At the r²SCAN+rVV10 level, I4/mmm Pt2Si(101) on Pnma Co2Si(001) shows a work of separation of 3.37 J/m², a shortest distance across of 2.31 Å and a contact potential of 0.29 eV. According to r2SCAN, largely disordered Sr on amorphous ZrO2 with 2 O/nm² between them (remark: a learned potential made the glass) has a work function of the parted electrode of 2.769 eV and a unrelaxed work of separation of 3.223 J/m². At the r2SCAN level, ReSi on 3C-SiC(001) shows an interface energy of 2.35 J/m². According to r²SCAN with HSE06 band edges, Ni₃Ta/Al₂O₃ (remark: a learned potential made the glass; doubtful) has a hole barrier of 4.091 eV. At the r²SCAN+rVV10 level, VTc(111) on TlAlF₄(001) shows a shortest distance across of 1.98 Å and an interface dipole of 1.20 eV. According to r²SCAN+rVV10 with HSE06 band edges, Rh(001) on Li3PO4(110) (lithiophosphate structure) has an electron barrier of 4.81 eV. According to HSE06+SOC, the In₀.₀₆₂₅Al₀.₃₁₂₅Ga₀.₆₂₅As/Al₀.₆₈₇₅In₀.₃₁₂₅As interface, (110) orientation, at the in-plane lattice constant of InP has an electron barrier from the first layer into the second of 0.419 eV, a hole barrier from the first layer into the second of 0.281 eV, a calculated first layer's gap of 0.933 eV and a calculated second layer's gap of 1.633 eV. At the r²SCAN+rVV10 level, Sn(110) on ScSb(100) shows a work of separation of 1.00 J/m², a shortest distance across of 3.02 Å and a contact potential of 0.28 eV. At the r2SCAN level, ZrVSi on 3C-SiC(001) shows an interface energy of 1.87 J/m². At the r²SCAN+rVV10 level, Cu(110) on Nb₂Se₃(10-1) shows a work of separation of 1.35 J/m², a shortest distance across of 2.36 Å and a contact potential of -0.34 eV. According to r²SCAN+rVV10 with HSE06 band edges, a film of NiF₂(100) on CaF₂(110) has a valence offset (film less substrate) of 1.04 eV and a conduction offset (film less substrate) of -2.46 eV. According to r²SCAN+rVV10, Rh(001) bonded to O-ended PdCoO₂(0001) has a work of separation of 3.19 J/m², a work of adhesion (at most twice the metal's surface energy) of 3.19 J/m², a contact angle of 88 degrees and a spacing of 1.91 Å. At the r2SCAN level, C54-TiSi₂(311)/Si(111) interface with Pt substituted for Ti (1.3 × 10¹⁴ atoms per square centimeter) (remark: another sort of site lies lower; the contact is strongly strained; an idealized interface; this method failed its lab check) shows an energy relative to the main interface site (in place of Si, in the interior of Si) of 2.03 eV, an energy relative to the main interface site (in place of Si, in the first atomic layer of Si) of -0.97 eV, an energy relative to the main interface site (in place of Ti, in the first atomic layer of C54-TiSi2) of 0.00 eV and an energy relative to the main interface site (in place of Ti, in the interior of C54-TiSi2) of 1.57 eV. According to r²SCAN+rVV10, Ho(0001) on CaTa₄O₁₁(11-20) (remark: this method failed a lab check: work of separation) has a work of separation of 2.94 J/m². At the r2SCAN level, Mg on CdSe(10-10) shows an interface energy of -1.39 J/m². At the r2SCAN level, Bi on ZnSe(110) shows an interface energy of 0.57 J/m².